Computed values

| Crystal | Case | Method | Remark | Trace of the relaxation volume tensor for q = -4, E_F at the VBM [Å³] | Relaxation volume (charge state -4, electron reservoir at the CBM) [Å³] |
|---|---|---|---|---|---|
| c-diindium trioxide | (Ca_In + V_In) complex, ground-state configuration along the migration path | HSE06 | the pair may not be bound; a rival form or path lies close; not checked against measurements | 17.9 | -5.8 |